DFT results

r²SCAN run on Hf8N5 (P-4m2), (001) surface finished: surface energy per unit area = 1.7 J/m²
r²SCAN run on AlIrMn3 (P212121), (101) slab finished: surface energy per unit area = 1.9 J/m²